Simulation summary

At the r2SCAN+rVV10 level, cubic C(110) covered by SrF2(111) shows an interface dipole Δ of -1.10 eV.

At the r2SCAN+rVV10 level, InPO4(001) covered by GaP(110), fit 3 shows an interface dipole Δ of 0.344 eV.